Ta (Im-3m), r2SCAN structure; HSE06 + Boltzmann transport with a constant mean free path (remark: the same calculation in r2SCAN missed its lab check); normal Hall coefficient at 295 K (low field, negative for n-type conduction): 0.949 ×10⁻¹⁰ m³/C
Ru(0001) surface with a 1/4 ML p(2×2) oxygen adlayer in hcp hollow sites, N atom (bonded to 2 H and C, and to Ru of the surface; donating an H bond to O) of intact adsorbed BuNH2, θ = 0.99 nm⁻²; PBEsol ΔSCF on r2SCAN+rVV10 geometries (remark: its lab check passed, but had no case like this); BE(N 1s) relative to the Fermi edge with single-line experimental calibration: 399.62 eV
otherwise H-covered 4H-SiC(000-1) with bilayer steps, reaction Br* + H* → HBr(g) (recombinative desorption) at two neighbouring atoms of a step's edge (Si-Br and Si-H), 2.62 nm² cell; rev-vdW-DF2//r2SCAN+rVV10 (remark: not checked against measurements; a structure isn't fully relaxed; its electronic state is in doubt); reaction energy ΔE_r to the isolated products: 4.02 eV; E_des (product): 0.28 eV
diamond cubic Si (Fd3̄m, No. 227), bismuth–nitrogen complex (Bi_Si–Nᵢ), charge +2, Cs symmetry, local vibrational mode: the 3rd highest of 3, mostly of atoms other than the defect's N; HSE06 at r2SCAN's lattice; ω_harm (64-site cell, 1 k-point): 549 cm-1
wurtzite GaN (P63mc), Cd on Ga's site, in its lowest form at each charge; HSE06 (remark: not checked against measurements); formation energy relative to the unstrained crystal at -1.5% hydrostatic volume strain, defect charge 0: 163 meV; formation energy relative to the unstrained crystal at +1.5% hydrostatic volume strain, defect charge 0: -160 meV; ΔE_form (-2% biaxial strain, (001) plane, q = 0): 261 meV; ΔE_form (+2% biaxial strain, (001) plane, q = 0): -306 meV; formation energy at -1% strain under [100] uniaxial stress relative to the unstrained crystal, charge state 0, energetically most favourable orientation: 26 meV; formation energy at +1% strain under [100] uniaxial stress relative to the unstrained crystal, charge state 0, energetically most favourable orientation: -78 meV
reaction SiClBr₂I(g) + e⁻ → SiClBrI⁺(g) + Br⁻(g) + e⁻; r2SCAN-D4//ωB97X-D3(BJ) (remark: not checked against measurements); thermodynamic threshold (T = 0 K): 7.94 eV
RuAl(110) (clean surface), surface Ru atom (bonded to H, 6 Al and 4 Ru, and to C and Hf of the adsorbate; 0.2 Å above the adsorbate-free surface's top heavy atom) beside reacted HfCp(NMe2)3 (split into C11H22HfN3 (on Al and Ru) and H (on Ru)), θ = 1.00 nm⁻²; PBEsol ΔSCF on r2SCAN+rVV10 geometries (remark: its lab check passed, but had no case like this; its calibration, in a metal, may not carry over; other products may be lower); BE(Ru 3d5/2) relative to the Fermi edge with single-line experimental calibration: 279.33 eV
(Mg, Ta)-codoped w-AlN with Mg on 4.17% and Ta on 2.08% of cation sites, zero external stress, random alloy modelled by one Al₄₅Mg₂TaN₄₈ SQS; LDA; ε_⊥^S (static, E ⊥ c): 8.29; c-axis static dielectric constant, strain-clamped: 10.04
amorphous In-Ga-Zn oxide (In:Ga:Zn = 1:3:2), O atom (bonded to 3 Ga and 1 Zn at 1.88 to 2.13 Å), defect-free, quenched sample 4; r2SCAN with semicore states (remark: such values missed their lab check; a learned potential made the glass); C_Q(¹⁷O): 3.58 MHz
a parallel bilayer of boron phosphide on MoS2 in AbA Ab stacking, sites lettered from the bottom, anions in capitals, strained to a common lattice; HSE06-D3(BJ) on r2SCAN+rVV10 geometries (remark: not checked against measurements; sensitive to the layer spacing, which this method didn't relax); energy relative to AbA Bc stacking: 61.51 meV per unit cell
amorphous Al₂O₃ film surface with an areal OH density of 7.2/nm², reaction O-H* + Mo(NMe2)4 → O-Mo(NMe2)3* + HNMe2 (Mo(NMe2)4 = tetrakis(dimethylamido)molybdenum) at a full inhibitor layer of bis(dimethylamino)dimethylsilane (bound by SiMe2(NMe2)2 + H* → SiC4H12N* + C2H7N; 1.8 per nm²), less one molecule per cell,, lateral cell area 1.11 nm², under 10 Pa of gas; transition-state theory on r2SCAN+rVV10 (remark: not checked against measurements; an unconfirmed saddle; one patch of a glass that a learned potential made; the slab has a lower form; with estimated vibrations); log10 of the reverse rate constant in s⁻¹ at 250 °C: 5.3; log10 of the reaction probability at 250 °C: -2.0
Zn_Al near the a-Al₂O₃/a-InGaZn₄O₇ interface, 0.9 Å from interface 1 in a-Al₂O₃, coordinated by 4 O; HSE06 (remark: one site in one model; shallow levels aren't counted); equilibrium trap charge state with E_F at E_v of a-InGaZn₄O₇: 0.00 e; stable charge q with the Fermi energy at the amorphous InGaZn₄O₇ conduction-band edge: -1 e
TiBr₄ on Al-terminated Al₃Ti(110); detailed balance with unit sticking on r2SCAN+rVV10//rev-vdW-DF2 (remark: the same calculation in rev-vdW-DF2 missed its lab check on binding energies; may include the slab's own magnetism; the program warned about an electronic state); log10 k_des (s⁻¹) at 200 °C: -8.2; log10 k_des (s⁻¹) at 300 °C: -3.8; log10 k_des (s⁻¹) at 400 °C: -0.7
N_O in amorphous In-Ga oxide (In:Ga = 2:1), mean of 3 sites, coordination of the replaced O: 1 In + 2 Ga; HSE06 (remark: a learned potential made the glass; not checked against measurements, and a related check on crystals missed; a single hole may be bound too weakly); E_CBM - E(1+/0): 0.14 eV; E_CBM - E(0/1-): 0.68 eV; E(1+/0) - E_VBM: 2.26 eV; E(0/1-) - E_VBM: 1.72 eV
amorphous In-Ga-Zn oxide (In:Ga:Zn = 10:1:1), In atom (bonded to 5 O and 1 H; to 5 O without the defect; 2.12 Å from the defect) at interstitial H (charge -1; as H on metal; nearest metals In at 1.8 Å, In at 2.1 Å, In at 2.8 Å, In at 2.8 Å and In at 2.8 Å); r2SCAN (remark: not checked against measurements; a learned potential made the glass; usually not the lowest form at this charge; without the cell's charged background, about 0.2 eV higher per unit of positive charge; with the core hole its sign may differ); In 1s BE shift (initial state only) vs. mean In BE of the defect-free film: -0.20 eV; initial-state contribution to the In 1s binding energy shift, referenced to the same atom with no defect present: -0.16 eV
amorphous SiO₂ film surface with an areal OH density of 4.1/nm², W(CO)6 adsorbed, in-plane cell area 1.45 nm²; transition-state theory on r2SCAN+rVV10 (remark: not checked against measurements; one patch of a glass that a learned potential made; the slab has a lower form); Arrhenius desorption activation energy of the intact molecule at 250 °C: 0.66 eV; log10 of the frequency factor for molecular desorption in s⁻¹ at 250 °C: 17.7; base-10 logarithm of the rate constant for desorption of the intact molecule in s⁻¹ at 150 °C: 9.9; base-10 logarithm of the rate constant for desorption of the intact molecule in s⁻¹ at 250 °C: 11.4; base-10 logarithm of the rate constant for desorption of the intact molecule in s⁻¹ at 350 °C: 12.4; base-10 logarithm of the rate constant for desorption of the intact molecule in s⁻¹ at 450 °C: 13.1